Relaxed structures from a DFT study of an adlayer of P(CH3)3 on Al/Cu-terminated θ-CuAl2(101)

They can include metastable forms and reference structures, such as a clean host or a free molecule. Learned potentials proposed many of the starting structures, and made any amorphous part.

A slab (Al48C15Cu24H45P5), relaxed in rev-vdW-DF2 with the first 30 atoms held:
137
Lattice="12.0884 0 0 -3.0221 11.6434 0 0 0 25" pbc="T T F"
Al 3.979 2.763 6
Al 10.023 2.763 6
Al 0.957 6.644 6
Al 7.001 6.644 6
Al -2.065 10.525 6
Al 3.979 10.525 6
Cu 0 1.254 6.348
Cu 6.044 1.254 6.348
Cu 3.022 5.135 6.348
Cu 9.066 5.135 6.348
Cu 0 9.016 6.348
Cu 6.044 9.016 6.348
Al 0.957 3.626 6.696
Al 7.001 3.626 6.696
Al 3.979 7.507 6.696
Al 10.023 7.507 6.696
Al 0.957 11.388 6.696
Al 7.001 11.388 6.696
Al 2.065 1.235 7.896
Al 8.11 1.235 7.896
Al -0.957 5.116 7.896
Al 5.088 5.116 7.896
Al 2.065 8.997 7.896
Al 8.11 8.997 7.896
Cu 3.022 3.607 8.244
Cu 9.066 3.607 8.244
Cu 0 7.488 8.244
Cu 6.044 7.488 8.244
Cu 3.022 11.369 8.244
Cu 9.066 11.369 8.244
Al 5.06 2.082 8.594
Al 11.09 2.072 8.585
Al 2.004 5.944 8.586
Al 8.095 5.998 8.583
Al -1.014 9.829 8.572
Al 5.028 9.837 8.571
Al 3.952 7.471 9.649
Al 6.975 3.639 9.675
Al 0.936 11.34 9.695
Al 6.965 11.335 9.697
Al 0.952 3.568 9.751
Al 10.037 7.473 9.827
Cu 9.035 2.003 10.137
Cu 2.99 2.056 10.135
Cu -0.037 5.922 10.153
Cu 6.008 5.942 10.175
Cu 2.987 9.756 10.199
Cu 9.042 9.783 10.186
Al 0.94 0.515 10.5
Al 6.966 0.498 10.472
Al 10.042 4.338 10.463
Al 4.007 4.362 10.491
Al 7.059 8.253 10.547
Al 1.023 8.204 10.569
Al 8.107 5.906 11.529
Al 5.078 9.73 11.509
Al -0.931 9.809 11.488
Al 5.038 2.026 11.629
Al 11.071 1.983 11.641
Al 1.981 5.809 11.625
Cu 3.005 0.494 12.031
Al 7.736 2.685 12.092
Cu -0.017 4.267 12.053
Al 4.532 6.489 12.106
Cu 8.949 0.477 12.155
Cu 6.046 4.426 12.216
Al 1.674 10.463 12.198
Al 7.783 10.507 12.18
Al 1.689 2.571 12.337
Al -1.438 6.278 12.296
Cu 9.101 8.284 12.36
Cu 2.953 8.313 12.484
H 0.204 7.409 14.209
P 8.338 0.377 14.31
H -0.439 9.477 14.34
P 6.222 4.954 14.403
H 7.189 7.148 14.367
H 5.931 0.289 14.47
H 5.432 7.275 14.53
H 4.411 9.81 14.512
H -1.581 10.811 14.485
H 6.488 1.948 14.608
H 6.172 9.769 14.604
H 1.307 6.099 14.658
P 9.366 8.69 14.708
H 8.617 4.729 14.778
P 2.416 8.239 14.829
C 6.699 0.925 14.935
C 6.312 6.723 14.883
C 0.981 7.116 14.929
C -1.307 9.831 14.907
H 3.897 4.55 15.048
C 5.286 10.309 14.956
H 10.539 0.808 15.213
H 0.885 1.514 15.167
H 9.574 2.282 15.177
H 10.385 6.491 15.182
H 1.329 10.44 15.21
H 7.74 3.29 15.349
C 7.719 4.382 15.311
C 9.538 1.213 15.418
H 4.917 3.149 15.357
H -0.796 3.966 15.414
C 4.88 4.246 15.435
H 8.021 10.513 15.651
C 9.834 7.243 15.761
C 1.866 9.705 15.823
H 3.687 6.443 15.919
H 6.634 0.851 16.034
H 6.417 6.834 15.975
H 0.569 7.102 15.95
C 8.297 9.507 15.985
H -1.047 9.949 15.971
H 8.912 6.782 16.14
H 5.227 10.282 16.057
C 1.255 1.711 16.186
C 3.399 7.461 16.195
H 7.388 8.93 16.184
H 2.755 10.187 16.249
H 2.257 1.261 16.26
H 7.722 4.771 16.343
P 1.377 3.54 16.438
C -0.42 3.975 16.45
H 4.298 8.047 16.423
H 9.288 1.076 16.484
H 4.972 4.536 16.495
H -1.65 7.573 16.621
H 1.219 9.371 16.651
H -0.544 4.994 16.844
H 0.585 1.234 16.923
H 8.878 9.59 16.918
H 11.074 3.28 17.067
H 2.764 7.415 17.095
C 1.694 3.554 18.267
H 2.7 3.156 18.468
H 1.662 4.589 18.639
H 0.957 2.952 18.825

A slab (Al48C15Cu24H45P5), relaxed in rev-vdW-DF2 with the first 30 atoms held:
137
Lattice="12.0884 0 0 -3.0221 11.6434 0 0 0 25" pbc="T T F"
Al 3.979 2.763 6
Al 10.023 2.763 6
Al 0.957 6.644 6
Al 7.001 6.644 6
Al -2.065 10.525 6
Al 3.979 10.525 6
Cu 0 1.254 6.348
Cu 6.044 1.254 6.348
Cu 3.022 5.135 6.348
Cu 9.066 5.135 6.348
Cu 0 9.016 6.348
Cu 6.044 9.016 6.348
Al 0.957 3.626 6.696
Al 7.001 3.626 6.696
Al 3.979 7.507 6.696
Al 10.023 7.507 6.696
Al 0.957 11.388 6.696
Al 7.001 11.388 6.696
Al 2.065 1.235 7.896
Al 8.11 1.235 7.896
Al -0.957 5.116 7.896
Al 5.088 5.116 7.896
Al 2.065 8.997 7.896
Al 8.11 8.997 7.896
Cu 3.022 3.607 8.244
Cu 9.066 3.607 8.244
Cu 0 7.488 8.244
Cu 6.044 7.488 8.244
Cu 3.022 11.369 8.244
Cu 9.066 11.369 8.244
Al 5.061 2.085 8.594
Al 11.09 2.073 8.584
Al 2.007 5.946 8.586
Al 8.096 5.998 8.582
Al -1.012 9.829 8.572
Al 5.029 9.837 8.57
Al 0.952 3.569 9.748
Al 6.977 3.64 9.678
Al 3.954 7.471 9.658
Al 0.936 11.342 9.693
Al 6.965 11.334 9.697
Al 10.038 7.473 9.825
Cu 9.037 2.004 10.138
Cu 2.993 2.057 10.135
Cu -0.036 5.923 10.153
Cu 6.008 5.943 10.176
Cu 2.989 9.758 10.199
Cu 9.046 9.783 10.184
Al 0.942 0.516 10.499
Al 6.967 0.498 10.47
Al 10.042 4.339 10.463
Al 4.011 4.36 10.49
Al 7.062 8.254 10.548
Al 1.024 8.205 10.567
Al 8.109 5.91 11.525
Al 5.085 9.737 11.503
Al -0.928 9.811 11.489
Al 5.036 2.024 11.636
Al 11.074 1.985 11.639
Al 1.983 5.807 11.619
Cu 3.004 0.495 12.032
Al 7.729 2.673 12.093
Cu -0.017 4.268 12.05
Al 4.531 6.477 12.113
Cu 8.956 0.477 12.156
Cu 6.052 4.426 12.217
Al 1.68 10.472 12.195
Al 7.795 10.513 12.179
Al 1.692 2.575 12.335
Al -1.438 6.278 12.295
Cu 9.108 8.288 12.363
Cu 2.964 8.319 12.467
H 0.205 7.441 14.18
P 8.367 0.366 14.315
H -0.432 9.499 14.34
P 6.262 4.956 14.4
H 7.221 7.154 14.364
H 5.96 0.298 14.482
H 5.463 7.273 14.526
H 4.438 9.8 14.502
H -1.582 10.824 14.486
H 6.534 1.949 14.643
H 1.298 6.118 14.62
H 6.199 9.755 14.596
H 8.664 4.756 14.739
P 9.378 8.698 14.717
P 2.425 8.246 14.803
C 6.345 6.724 14.88
C 0.98 7.136 14.897
C -1.3 9.848 14.91
C 6.736 0.919 14.954
C 5.313 10.294 14.95
H 0.905 1.49 15.145
H 3.952 4.525 15.079
H 10.576 0.797 15.199
H 9.604 2.266 15.193
H -1.684 6.502 15.185
H 1.351 10.449 15.208
H 7.812 3.302 15.304
C 7.778 4.394 15.281
C 9.576 1.193 15.42
H 4.997 3.145 15.396
H -0.798 3.952 15.369
C 4.943 4.241 15.458
H 8.032 10.515 15.676
C 9.857 7.254 15.768
C 1.887 9.707 15.812
H 3.688 6.43 15.861
H 0.57 7.121 15.918
H 6.449 6.836 15.972
C 8.313 9.508 16.003
H -1.037 9.97 15.972
H 6.674 0.83 16.052
C 1.317 1.735 16.136
H 5.252 10.261 16.05
H 2.328 1.3 16.183
H 8.94 6.792 16.155
C 3.405 7.446 16.155
H 7.406 8.927 16.204
H 2.78 10.182 16.238
P 1.423 3.574 16.303
H 7.791 4.77 16.318
C -0.377 3.984 16.387
H 4.307 8.023 16.391
H 9.338 1.041 16.486
H 5.046 4.55 16.512
H -1.62 7.585 16.622
H 1.243 9.37 16.64
H -0.498 5.009 16.769
H 0.688 1.282 16.922
H 8.899 9.589 16.933
H 11.155 3.293 17.043
H 2.772 7.387 17.055
C 1.832 3.673 18.111
H 2.851 3.291 18.277
H 1.81 4.723 18.437
H 1.131 3.092 18.733

A slab (Al48C15Cu24H45P5), relaxed in rev-vdW-DF2 with the first 30 atoms held:
137
Lattice="12.0884 0 0 -3.0221 11.6434 0 0 0 25" pbc="T T F"
Al 3.979 2.763 6
Al 10.023 2.763 6
Al 0.957 6.644 6
Al 7.001 6.644 6
Al -2.065 10.525 6
Al 3.979 10.525 6
Cu 0 1.254 6.348
Cu 6.044 1.254 6.348
Cu 3.022 5.135 6.348
Cu 9.066 5.135 6.348
Cu 0 9.016 6.348
Cu 6.044 9.016 6.348
Al 0.957 3.626 6.696
Al 7.001 3.626 6.696
Al 3.979 7.507 6.696
Al 10.023 7.507 6.696
Al 0.957 11.388 6.696
Al 7.001 11.388 6.696
Al 2.065 1.235 7.896
Al 8.11 1.235 7.896
Al -0.957 5.116 7.896
Al 5.088 5.116 7.896
Al 2.065 8.997 7.896
Al 8.11 8.997 7.896
Cu 3.022 3.607 8.244
Cu 9.066 3.607 8.244
Cu 0 7.488 8.244
Cu 6.044 7.488 8.244
Cu 3.022 11.369 8.244
Cu 9.066 11.369 8.244
Al 5.057 2.079 8.593
Al 11.091 2.073 8.586
Al 2.003 5.942 8.584
Al 8.097 6 8.584
Al -1.016 9.829 8.572
Al 5.031 9.84 8.576
Al 3.951 7.474 9.635
Al 6.971 3.637 9.668
Al 0.938 11.336 9.698
Al 6.968 11.336 9.704
Al 0.954 3.567 9.753
Al 10.038 7.474 9.828
Cu 9.034 2.004 10.137
Cu 2.988 2.054 10.135
Cu -0.034 5.922 10.149
Cu 6.01 5.942 10.172
Cu 2.989 9.756 10.199
Cu 9.036 9.782 10.193
Al 0.939 0.509 10.498
Al 6.97 0.499 10.478
Al 10.047 4.338 10.462
Al 4.002 4.366 10.489
Al 7.051 8.253 10.547
Al 1.024 8.204 10.573
Al 8.111 5.901 11.529
Al 5.068 9.73 11.531
Al -0.934 9.808 11.488
Al 5.042 2.032 11.616
Al 11.066 1.979 11.644
Al 1.98 5.815 11.63
Cu 3.013 0.488 12.029
Cu -0.009 4.266 12.05
Al 7.754 2.714 12.091
Al 4.532 6.508 12.088
Cu 8.948 0.486 12.168
Cu 6.039 4.431 12.21
Al 1.672 10.452 12.202
Al 7.757 10.483 12.192
Al 1.661 2.533 12.337
Al -1.423 6.282 12.293
Cu 9.095 8.272 12.358
Cu 2.951 8.315 12.511
P 8.311 0.456 14.323
H 7.18 7.147 14.347
H 0.254 7.318 14.298
H -0.415 9.373 14.302
H 5.909 0.27 14.443
P 6.145 4.989 14.392
H 6.383 1.958 14.533
H 5.429 7.339 14.495
H -1.529 10.731 14.536
H 4.443 9.867 14.558
H 1.419 6.064 14.708
P 9.382 8.629 14.702
H 6.204 9.885 14.682
C 6.638 0.958 14.899
H 3.789 4.668 14.936
H 8.508 4.668 14.869
C 6.285 6.757 14.86
P 2.447 8.242 14.869
C -1.261 9.727 14.902
C 1.056 7.061 15.003
C 5.294 10.401 15.006
H 9.554 2.387 15.138
H 1.181 3.702 15.202
H 10.374 6.409 15.171
H 1.303 10.419 15.194
H 10.476 0.894 15.317
H 4.754 3.224 15.265
C 9.475 1.334 15.438
H 3.238 1.442 15.38
H 7.55 3.282 15.44
C 4.739 4.318 15.367
C 7.577 4.372 15.374
C 9.823 7.166 15.748
H 8.124 10.504 15.654
C 1.855 9.714 15.826
H 6.555 0.914 15.998
H 3.792 6.534 16.022
H 6.389 6.875 15.951
H 0.662 7.018 16.031
C 8.338 9.478 15.978
H -0.979 9.791 15.964
H 8.894 6.714 16.119
H 5.217 10.397 16.107
C 0.853 3.372 16.201
H 7.4 8.942 16.161
H 2.733 10.229 16.237
P 0.977 1.53 16.297
H -0.2 3.675 16.312
C 3.463 7.548 16.258
C 2.814 1.331 16.391
H 4.799 4.58 16.436
H 7.556 4.787 16.395
H 9.162 1.263 16.493
H 4.342 8.174 16.457
H -1.663 7.487 16.612
H 3.05 0.317 16.744
H 1.219 9.387 16.663
H 8.912 9.522 16.918
H 1.458 3.871 16.977
H 3.277 2.063 17.074
H 2.835 7.515 17.163
C 0.571 1.308 18.095
H 11.598 1.544 18.263
H 0.731 0.258 18.383
H 1.185 1.952 18.745

A slab (Al48C15Cu24H45P5), relaxed in rev-vdW-DF2 with the first 30 atoms held:
137
Lattice="12.0884 0 0 -3.0221 11.6434 0 0 0 25" pbc="T T F"
Al 3.979 2.763 6
Al 10.023 2.763 6
Al 0.957 6.644 6
Al 7.001 6.644 6
Al -2.065 10.525 6
Al 3.979 10.525 6
Cu 0 1.254 6.348
Cu 6.044 1.254 6.348
Cu 3.022 5.135 6.348
Cu 9.066 5.135 6.348
Cu 0 9.016 6.348
Cu 6.044 9.016 6.348
Al 0.957 3.626 6.696
Al 7.001 3.626 6.696
Al 3.979 7.507 6.696
Al 10.023 7.507 6.696
Al 0.957 11.388 6.696
Al 7.001 11.388 6.696
Al 2.065 1.235 7.896
Al 8.11 1.235 7.896
Al -0.957 5.116 7.896
Al 5.088 5.116 7.896
Al 2.065 8.997 7.896
Al 8.11 8.997 7.896
Cu 3.022 3.607 8.244
Cu 9.066 3.607 8.244
Cu 0 7.488 8.244
Cu 6.044 7.488 8.244
Cu 3.022 11.369 8.244
Cu 9.066 11.369 8.244
Al 5.07 2.104 8.583
Al 11.11 2.078 8.575
Al 8.068 5.931 8.601
Al 2.03 5.962 8.595
Al -0.991 9.847 8.572
Al 5.047 9.831 8.583
Al 0.983 3.553 9.72
Al 3.968 7.465 9.708
Al 10.009 7.479 9.686
Al 0.932 11.381 9.65
Al 6.989 11.354 9.7
Al 6.992 3.572 9.807
Cu 9.033 2.043 10.107
Cu 9.048 9.815 10.144
Cu 2.994 2.051 10.155
Cu -0.03 5.944 10.181
Cu 6.021 5.887 10.176
Cu 3.019 9.775 10.174
Al 0.967 0.483 10.488
Al 7.014 0.468 10.462
Al 3.999 4.369 10.531
Al 10.016 4.363 10.51
Al 7.026 8.242 10.496
Al 1.003 8.254 10.515
Al 5.033 1.944 11.59
Al 11.044 1.958 11.599
Al 2.062 5.922 11.613
Al 8.067 5.906 11.642
Al -0.999 9.725 11.628
Al 5.134 9.769 11.585
Cu 0.051 4.264 11.938
Cu 9.069 0.411 11.998
Cu 9.081 8.201 11.995
Cu 2.964 0.452 12.067
Al 1.633 10.452 12.096
Cu 6.043 4.321 12.248
Al 4.753 6.578 12.176
Al 1.583 2.45 12.347
Al 7.686 2.417 12.257
Al -1.362 6.456 12.267
Cu 3.03 8.331 12.307
Al 7.845 10.443 12.257
H 10.348 3.297 14.288
H 8.871 4.255 14.423
H 3.343 3.366 14.55
P 5.583 4.247 14.467
H 3.308 5.134 14.453
P 2.895 8.987 14.494
H 4.57 10.766 14.549
H 2.931 11.418 14.529
P -1.233 5.619 14.661
P 8.424 10.799 14.653
H 5.527 1.87 14.914
C 9.867 4.099 14.864
C 3.81 4.287 14.941
H 0.81 4.352 14.904
H 0.653 8.162 14.943
H -1.596 9.599 14.856
H 0.705 9.933 14.914
H -1.332 11.356 14.906
C 3.562 10.634 14.972
H 9.914 0.975 15.061
H 11.61 1.528 15.055
H 6.365 6.484 15.062
H 7.59 8.577 15.14
H 7.146 2.525 15.245
C 1.228 9.037 15.275
C -1.97 10.54 15.281
C 10.931 0.738 15.41
C 6.068 2.714 15.364
H 1.045 6.033 15.443
H 4.854 7.901 15.426
C 0.354 5.178 15.469
H 9.116 7.076 15.511
H 6.361 9.824 15.461
C 6.373 5.506 15.561
C 7.423 9.571 15.579
H 7.418 5.213 15.728
H 3.406 6.901 15.667
C 3.793 7.927 15.703
H 9.78 3.811 15.925
C 10.094 6.754 15.891
H 3.686 4.327 16.035
H -1.364 7.644 16.023
H 3.584 10.751 16.068
H 3.872 0.652 16.276
H 5.806 2.796 16.431
H 1.29 9.058 16.376
H -1.943 10.501 16.382
H 10.957 0.69 16.511
H 1.58 2.293 16.485
H 0.184 4.877 16.515
H 5.861 5.571 16.534
H 7.683 9.565 16.649
H 3.687 8.324 16.726
H 9.969 6.251 16.864
C 3.884 0.526 17.37
C 1.587 2.119 17.572
H 0.209 11.322 17.635
H 4.916 0.291 17.669
H 1.071 1.168 17.782
H 1.034 2.938 18.052
P 3.335 2.097 18.178
H 2.415 0.56 19.9
C 3.046 1.464 19.895
H 4.01 1.227 20.367
H 2.558 2.242 20.499

A slab (Al48C15Cu24H45P5), relaxed in rev-vdW-DF2 with the first 30 atoms held:
137
Lattice="12.0884 0 0 -3.0221 11.6434 0 0 0 25" pbc="T T F"
Al 3.979 2.763 6
Al 10.023 2.763 6
Al 0.957 6.644 6
Al 7.001 6.644 6
Al -2.065 10.525 6
Al 3.979 10.525 6
Cu 0 1.254 6.348
Cu 6.044 1.254 6.348
Cu 3.022 5.135 6.348
Cu 9.066 5.135 6.348
Cu 0 9.016 6.348
Cu 6.044 9.016 6.348
Al 0.957 3.626 6.696
Al 7.001 3.626 6.696
Al 3.979 7.507 6.696
Al 10.023 7.507 6.696
Al 0.957 11.388 6.696
Al 7.001 11.388 6.696
Al 2.065 1.235 7.896
Al 8.11 1.235 7.896
Al -0.957 5.116 7.896
Al 5.088 5.116 7.896
Al 2.065 8.997 7.896
Al 8.11 8.997 7.896
Cu 3.022 3.607 8.244
Cu 9.066 3.607 8.244
Cu 0 7.488 8.244
Cu 6.044 7.488 8.244
Cu 3.022 11.369 8.244
Cu 9.066 11.369 8.244
Al 5.069 2.067 8.58
Al 11.13 2.091 8.604
Al 2.032 5.944 8.589
Al 8.058 5.952 8.572
Al -0.983 9.841 8.59
Al 5.084 9.867 8.594
Al 7.032 3.54 9.712
Al 3.965 7.49 9.684
Al 9.992 7.475 9.665
Al 0.944 11.346 9.718
Al 0.968 3.57 9.827
Al 7.031 11.336 9.77
Cu 2.997 2.034 10.123
Cu 9.065 2.029 10.145
Cu 3.005 9.824 10.139
Cu -0.014 5.9 10.16
Cu 6.009 5.934 10.178
Cu 9.056 9.81 10.153
Al 0.979 0.476 10.478
Al 7.035 0.481 10.5
Al 3.992 4.335 10.507
Al 10.074 4.339 10.523
Al 0.937 8.29 10.516
Al 7.017 8.261 10.495
Al 5.025 1.954 11.612
Al 11.099 1.973 11.648
Al 2.046 5.922 11.586
Al 8.101 5.876 11.57
Al 5.04 9.721 11.648
Al -0.979 9.764 11.694
Cu 6.109 4.241 11.936
Cu 3.032 0.398 12.022
Cu 3.019 8.213 11.98
Cu 9.047 8.226 12.049
Cu 9.085 0.41 12.059
Al -1.35 6.558 12.128
Cu 0.044 4.37 12.226
Al 4.646 6.43 12.238
Al 1.655 2.419 12.308
Al 7.731 2.482 12.325
Al 7.686 10.268 12.349
Al 1.866 10.489 12.293
P -0.175 4.722 14.455
H 7.513 6.574 14.619
P 2.576 10.928 14.645
H 9.507 4.925 14.676
P 5.14 6.069 14.657
H 1.022 6.817 14.714
H 0.204 0.01 14.756
H 6.026 1.648 14.798
H 10.041 3.24 14.874
H 6.276 3.949 14.903
H -0.725 7.057 14.92
H 6.557 8.034 14.941
H 4.56 9.54 14.852
H 4.955 11.26 14.929
H 4.293 1.279 14.998
H 4.515 3.759 15.021
C 10.271 4.283 15.142
H 9.644 8.795 15.066
C 0.115 6.394 15.172
C 6.646 6.962 15.176
C 5.31 0.969 15.284
H 0.816 2.651 15.278
H 1.986 3.982 15.294
C 5.362 4.386 15.333
C 4.239 10.501 15.278
H 3.512 7.72 15.383
H 1.523 8.87 15.427
H 0.389 10.239 15.404
C 0.943 3.715 15.518
H 2.977 6.064 15.75
C 1.416 9.936 15.662
C -0.016 0.077 15.834
C 3.839 6.744 15.759
H 11.428 0.956 15.988
C 9.495 8.957 16.147
H 8.405 2.029 16.188
H 10.248 4.405 16.236
H 0.229 6.347 16.268
H 6.807 6.842 16.259
H 0.93 0.217 16.385
H 5.434 1.017 16.377
H 5.425 4.404 16.433
P 8.148 10.204 16.383
H 4.25 10.447 16.378
H 0.735 3.887 16.588
H 9.2 7.997 16.599
H -1.644 9.288 16.602
H 1.593 10.103 16.736
H 4.214 6.842 16.79
C 8.636 1.752 17.228
H 8.577 0.656 17.298
H 7.829 4.689 17.326
H 9.667 2.066 17.461
C 8.293 10.433 18.222
C 8.003 4.271 18.328
P 7.409 2.516 18.381
H -2.756 10.627 18.534
H 7.665 11.279 18.541
H 9.078 4.348 18.56
H 7.93 9.531 18.737
H 7.44 4.877 19.054
C 8.171 2.003 19.99
H 9.245 2.247 20.034
H 8.047 0.918 20.124
H 7.657 2.505 20.822

A slab (Al48C15Cu24H45P5), relaxed in rev-vdW-DF2 with the first 30 atoms held:
137
Lattice="12.0884 0 0 -3.0221 11.6434 0 0 0 25" pbc="T T F"
Al 3.979 2.763 6
Al 10.023 2.763 6
Al 0.957 6.644 6
Al 7.001 6.644 6
Al -2.065 10.525 6
Al 3.979 10.525 6
Cu 0 1.254 6.348
Cu 6.044 1.254 6.348
Cu 3.022 5.135 6.348
Cu 9.066 5.135 6.348
Cu 0 9.016 6.348
Cu 6.044 9.016 6.348
Al 0.957 3.626 6.696
Al 7.001 3.626 6.696
Al 3.979 7.507 6.696
Al 10.023 7.507 6.696
Al 0.957 11.388 6.696
Al 7.001 11.388 6.696
Al 2.065 1.235 7.896
Al 8.11 1.235 7.896
Al -0.957 5.116 7.896
Al 5.088 5.116 7.896
Al 2.065 8.997 7.896
Al 8.11 8.997 7.896
Cu 3.022 3.607 8.244
Cu 9.066 3.607 8.244
Cu 0 7.488 8.244
Cu 6.044 7.488 8.244
Cu 3.022 11.369 8.244
Cu 9.066 11.369 8.244
Al 5.056 2.094 8.613
Al 11.091 2.072 8.586
Al 8.043 5.926 8.583
Al 2.038 5.969 8.605
Al -1.009 9.845 8.562
Al 5.042 9.858 8.562
Al 0.933 3.587 9.673
Al 3.969 7.503 9.719
Al 9.979 7.467 9.656
Al 0.911 11.372 9.654
Al 6.999 3.573 9.815
Al 7.003 11.34 9.753
Cu 9.039 2.05 10.124
Cu 9.025 9.822 10.136
Cu 2.969 2.019 10.21
Cu 0.001 5.888 10.179
Cu 6.016 5.883 10.172
Cu 2.968 9.81 10.17
Al 0.94 0.529 10.523
Al 6.992 0.495 10.464
Al 3.985 4.353 10.525
Al 10.046 4.409 10.518
Al 1.009 8.238 10.496
Al 7.009 8.231 10.482
Al -1.026 9.738 11.539
Al 5.08 9.798 11.488
Al 5.023 1.948 11.631
Al 11.094 2.068 11.582
Al 8.127 5.92 11.597
Al 2.035 5.903 11.688
Cu 9.11 0.433 12.033
Cu 9.027 8.227 12.041
Al 4.694 6.506 12.149
Al -1.152 6.819 12.136
Al 1.541 10.416 12.11
Al 1.705 2.837 12.191
Cu 6.08 4.339 12.241
Cu 2.844 0.521 12.342
Al 7.685 2.424 12.251
Cu 3.055 8.343 12.259
Al 7.642 10.231 12.323
Cu -0.133 4.484 12.359
H 0.135 1.699 14.437
P 3.348 8.981 14.426
H 4.021 11.311 14.422
H 8.763 11.629 14.379
P 2.099 0.282 14.493
H 9.115 3.678 14.465
P 5.833 4.362 14.492
H -1.49 9.553 14.537
H 3.442 4.017 14.584
P -0.78 4.67 14.567
H 5.753 9.153 14.734
H 2.277 11.163 14.726
H 10.319 2.435 14.789
H 3.844 5.712 14.843
C 0.363 0.716 14.869
H 5.569 1.988 14.906
H 7.019 6.466 14.939
H 9.706 6.509 14.868
H 5.176 7.495 15.002
C 3.258 10.736 14.975
C 10.02 3.457 15.052
C 4.135 4.689 15.115
H 0.165 9.859 15.128
H 7.23 2.501 15.248
H 1.179 8.125 15.154
C 4.956 8.55 15.197
C -0.872 10.217 15.163
H -0.737 7.003 15.306
C 6.173 2.779 15.37
C -1.465 6.182 15.378
H 1.074 3.38 15.493
C 6.874 5.521 15.48
H 7.859 5.061 15.627
C 2.191 8.121 15.576
H 3.018 2.23 15.671
H 1.317 5.128 15.69
H 2.51 7.074 15.67
C 0.577 4.319 15.758
H 4.004 0.776 15.946
C 2.976 1.152 15.863
H 8.285 9.17 15.871
H 0.186 0.712 15.956
H 9.797 3.516 16.131
H 3.444 10.818 16.058
H 6.716 11.541 16.082
H 4.053 4.543 16.205
H -1.238 10.204 16.202
H 4.931 8.732 16.283
H 5.927 2.858 16.442
H 10.412 5.976 16.442
H 6.427 5.718 16.469
H 2.186 8.585 16.576
H 2.449 0.968 16.813
H 0.193 4.26 16.789
C 8.144 8.995 16.95
H 7.207 8.435 17.096
C 6.595 11.361 17.161
H 8.985 8.38 17.303
H 5.716 10.713 17.312
H 9.428 0.686 17.648
P 8.137 10.608 17.859
H 6.549 9.437 19.367
C 7.471 10.03 19.488
H 8.226 9.416 19.999
H 7.255 10.898 20.128

A slab (Al48C18Cu24H54P6), relaxed in rev-vdW-DF2 with the first 30 atoms held:
150
Lattice="12.0884 0 0 -3.0221 11.6434 0 0 0 25" pbc="T T F"
Al 3.979 2.763 6
Al 10.023 2.763 6
Al 0.957 6.644 6
Al 7.001 6.644 6
Al -2.065 10.525 6
Al 3.979 10.525 6
Cu 0 1.254 6.348
Cu 6.044 1.254 6.348
Cu 3.022 5.135 6.348
Cu 9.066 5.135 6.348
Cu 0 9.016 6.348
Cu 6.044 9.016 6.348
Al 0.957 3.626 6.696
Al 7.001 3.626 6.696
Al 3.979 7.507 6.696
Al 10.023 7.507 6.696
Al 0.957 11.388 6.696
Al 7.001 11.388 6.696
Al 2.065 1.235 7.896
Al 8.11 1.235 7.896
Al -0.957 5.116 7.896
Al 5.088 5.116 7.896
Al 2.065 8.997 7.896
Al 8.11 8.997 7.896
Cu 3.022 3.607 8.244
Cu 9.066 3.607 8.244
Cu 0 7.488 8.244
Cu 6.044 7.488 8.244
Cu 3.022 11.369 8.244
Cu 9.066 11.369 8.244
Al 5.057 2.079 8.559
Al 11.132 2.107 8.596
Al 2.066 5.989 8.597
Al 8.079 5.96 8.559
Al -0.987 9.841 8.558
Al 5.088 9.87 8.597
Al 6.997 3.577 9.704
Al 10.019 7.458 9.704
Al 0.953 11.339 9.704
Al 0.992 3.601 9.828
Al 4.015 7.482 9.83
Al 7.037 11.363 9.828
Cu 3.013 2.027 10.118
Cu 6.034 5.908 10.119
Cu 9.057 9.789 10.118
Cu 9.061 2.028 10.199
Cu -0.005 5.909 10.2
Cu 3.017 9.79 10.2
Al 0.995 0.453 10.477
Al 7.018 0.486 10.494
Al 4.017 4.333 10.477
Al 10.04 4.368 10.494
Al 0.975 8.248 10.495
Al 7.039 8.215 10.477
Al 11.196 2.084 11.499
Al 2.128 5.963 11.502
Al 5.151 9.846 11.501
Al 5.001 1.951 11.635
Al 8.024 5.833 11.632
Al -1.042 9.714 11.633
Cu 3.011 0.4 12.041
Cu 6.033 4.28 12.041
Cu 9.056 8.162 12.041
Al 7.593 2.493 12.19
Al -1.472 6.376 12.191
Al 1.551 10.258 12.191
Cu 9.217 0.529 12.322
Al 1.694 2.432 12.285
Cu 0.15 4.41 12.325
Al 4.713 6.309 12.288
Cu 3.173 8.291 12.325
Al 7.738 10.193 12.286
H 9.969 3.588 14.18
H 0.912 7.465 14.184
H 3.918 11.344 14.192
H 0.06 1.497 14.293
H 3.083 5.338 14.296
H 6.103 9.245 14.29
P 9.721 1.17 14.499
P 0.649 5.049 14.506
P 3.675 8.925 14.505
H 8.331 3.129 14.724
H -0.73 7.016 14.722
H 2.283 10.882 14.74
H 2.633 3.703 14.817
H 7.415 5.717 14.848
H 5.676 7.6 14.796
H 8.704 11.491 14.788
C 11.485 0.91 14.947
H 4.368 1.831 14.881
C 9.406 2.934 14.866
C 0.344 6.816 14.868
C 5.439 8.665 14.949
H -1.583 9.616 14.851
C 3.358 10.688 14.878
C 2.409 4.772 14.958
H 5.995 1.901 15.588
H 9.031 5.793 15.579
H -0.001 9.726 15.652
C 4.933 2.106 15.788
C 7.965 5.991 15.763
C -1.077 9.902 15.788
H 9.649 3.157 15.912
H 0.584 7.039 15.915
H 7.846 7.07 15.945
H 3.605 10.909 15.924
C 8.973 0.489 16.046
H 11.666 1.168 16.002
H 4.824 3.187 15.967
H 2.594 5.043 16.01
H 5.624 8.928 16.002
H -1.226 10.979 15.961
H 7.937 0.833 16.14
H -0.075 3.282 16.078
C -0.103 4.376 16.055
H 2.966 7.143 16.066
C 2.936 8.238 16.054
H 5.981 11.038 16.064
H -1.137 4.723 16.15
H 1.901 8.581 16.158
H 8.106 9.397 16.385
H 5.072 5.544 16.502
H 2.044 1.679 16.587
H 9.549 0.882 16.898
H 0.475 4.77 16.906
H 3.518 8.625 16.904
P 4.337 1.085 17.21
P 7.353 4.96 17.171
P -1.727 8.862 17.172
C 8.67 9.612 17.306
C 5.69 5.753 17.389
H 8.72 10.705 17.445
C 2.685 1.893 17.456
H 5.772 6.845 17.514
H 2.779 2.985 17.568
H 8.123 9.173 18.154
H 5.18 5.332 18.269
H 2.194 1.486 18.353
H 6.333 1.691 18.498
H 9.322 5.579 18.494
C 5.256 1.889 18.604
H 5.106 2.979 18.626
C 8.242 5.766 18.584
H 8.08 6.854 18.61
H 0.16 9.547 18.579
C -0.928 9.7 18.619
H -1.127 10.783 18.631
H 7.895 5.327 19.531
H 4.92 1.458 19.558
H -1.304 9.255 19.552
